compound & space group & theory & atomic volume [Å3/atom] \\
\hline
SnGeSTe & Cm & MACE-MPA-0 (machine-learned potential) & 27 \\
AlBN$_{2}$ & Pmn2$_{1}$ & DFT (LDA) & 8 \\